Task: estimate the MACE-MPA-0+D3(BJ) (machine-learned potential) result for SrMgBi4O8 (Cm, No. 8) (remark: without LO-TO splitting).
Answer: top optical phonon 667 cm-1

Task: estimate the MACE-MPA-0 (machine-learned potential) result for HfMo3V2N6 (P3m1, No. 156) (remark: without LO-TO splitting).
Answer: top optical phonon 553 cm-1

Task: estimate the MACE-MPA-0 (machine-learned potential) result for NbPt7 (Fm-3m, No. 225) (remark: without LO-TO splitting).
Answer: top optical phonon 180 cm-1

Task: estimate the SevenNet-l3i5 (machine-learned potential) result for CrNi12Sn3 (P4/mmm, No. 123) (remark: without LO-TO splitting).
Answer: top optical phonon 278 cm-1

Q: What does PET-OMat-S (machine-learned potential) give for ScAgV2O7 (C2, No. 5) (remark: without LO-TO splitting)?
A: The top optical phonon is 879 cm-1.

Task: estimate the SevenNet-l3i5 (machine-learned potential) result for Y2Se3 (R-3, No. 148) (remark: without LO-TO splitting).
Answer: top optical phonon 213 cm-1

Task: estimate the SevenNet-l3i5+D3(BJ) (machine-learned potential) result for YSeO3F (P-1, No. 2) (remark: without LO-TO splitting).
Answer: top optical phonon 827 cm-1

Task: estimate the DFT-r2SCAN result for In6Al2O (Fm-3m, No. 225) (remark: without LO-TO splitting).
Answer: top optical phonon 195 cm-1

Task: estimate the r2SCAN+D3(BJ) result for C6H4BCl3N2Se (C2/m, No. 12) (P = 1.5 GPa) (remark: without LO-TO splitting).
Answer: top optical phonon 3258 cm-1

Q: What does r2SCAN+D3(BJ) give for C2N2O6S2 (C2/c, No. 15) (remark: without LO-TO splitting)?
A: The top optical phonon is 1717 cm-1.

Q: What does r2SCAN+D3(BJ) give for C4H12F4O2Se2Sn2 (P-1, No. 2) (P = 2 GPa) (remark: without LO-TO splitting)?
A: The top optical phonon is 3199 cm-1.

Task: estimate the optPBE-vdW result for Pd2AgSn (P4/mmm, No. 123) (remark: doubtful: it relaxed to a cell whose proportions differ from the given one's by over 8%; without LO-TO splitting).
Answer: top optical phonon 171 cm-1

Q: What does DFT-PBEsol give for LiReO4 (I41cd, No. 110) (remark: without LO-TO splitting)?
A: The top optical phonon is 1008 cm-1.

Q: What does MACE-MPA-0 (machine-learned potential) give for Cs4CdZnSn2 (C2/m) (remark: without LO-TO splitting)?
A: The top optical phonon is 180 cm-1.

Task: estimate the MACE-MPA-0 (machine-learned potential) result for Ir3CuAl6 (P3m1) (remark: without LO-TO splitting).
Answer: top optical phonon 371 cm-1

Q: What does MACE-MPA-0 (machine-learned potential) give for PdNi6Si4 (P3m1, No. 156) (remark: without LO-TO splitting)?
A: The top optical phonon is 384 cm-1.